Computed values

DD-RSH-CAM run on Na2LiAg3C6 [R32] finished: computed band gap = 4.39 eV
vdW-DF3-opt1 run on HfRuSn [F-43m] finished: lowest optical phonon at the zone centre (negative if imaginary) = 144.1 cm⁻¹
PET-OMat-S (machine-learned potential) run on MgCd3Te4 [Amm2] finished: formation energy = -0.57 eV/atom
r²SCAN run on rock-salt MgSe, -2% uniaxial strain along [111] finished: volume = 20.2 Å³/atom
LAK run on Hf2TiZr6Ag3 [Cmmm] finished: density of states within about 0.4 eV of the Fermi level = 0.807 states/eV per atom
HSE06 run on Sn2Se5 [C2/m] finished: computed smallest direct gap = 1.458 eV
vdW-DF2 run on Mg2HgSn [Fm-3m] finished: bulk modulus = 33 GPa
PET-OMAD-S (machine-learned potential) run on ordered In0.25Al0.25Ga0.5Sb [Amm2] (remark: without LO-TO splitting) finished: highest zone-center phonon frequency = 309 cm-1
PET-OMat-S (machine-learned potential) run on CdAs2 [I4122], -3% biaxial strain in the (110) plane finished: lowest optical phonon at the zone centre (negative if imaginary) = 41.16 cm⁻¹
PBEsol run on γ''-NbNi3, -1% uniaxial strain along [001] finished: density of states within about 0.2 eV of the Fermi level = 0.420 states/eV per atom, mean Fermi velocity = 4.017 10⁵ m/s, energy relative to the unstrained cell = 0.837 meV/atom, uniaxial stress, positive in tension = -2.164 GPa
PBEsol run on Ba4PtP [P2/m], +0.5% biaxial strain in the (010) plane finished: density of states within about 0.2 eV of the Fermi level = 0.678 states/eV per atom, energy relative to the unstrained cell = 0.214 meV/atom, mean in-plane stress, positive in tension = 0.136 GPa
PET-OMat-S (machine-learned potential) run on SbRuF6 [R-3] finished: volume = 16.2 Å³/atom